Simulation summary

Task: estimate the DFT-LDA result for anatase-type TiO₂ doped with 1 Ti-site Pb and 2 O-site F per 16 formula units (lowest arrangement found, stress-free, space group P-4m2, the ideal anatase cell's axes a ≤ b) (remark: the same calculation in PBEsol on the r2SCAN+rVV10 structure missed its lab check).
Answer: electronic contribution to the permittivity along a 6.36, high-frequency dielectric constant along b 6.36 and high-frequency dielectric constant along c 6.12